Simulation summary

crystal, symmetry, method, electronic DOS in a window of about ±0.4 eV centered on the Fermi energy [states/eV per atom]
Ti4CP2N, P-3m1, DFT (PBEsol), 0.439
monoclinic AuPd3Te8, C2/m, HISS, 0.401